rev-vdW-DF2 gives WO((CH3)3CN)(ads) on W(110) a r(W–O) within the adsorbate of 1.93 Å.